We ran r2SCAN+rVV10 on Cr₂TiSe₆ [C2/m, No. 12] and found that its Ti NQCC (absolute value) is 16.2 MHz and its highest pure quadrupole resonance frequency of titanium is 3.45 MHz. When MnRh5Zn6 [Immm] is calculated with DFT-r2SCAN, the average volume of manganese atoms by Bader partitioning is 11.7 Å3, the average volume of rhodium atoms by Bader partitioning is 16.7 Å3 and the average volume of zinc atoms by Bader partitioning is 11.0 Å3.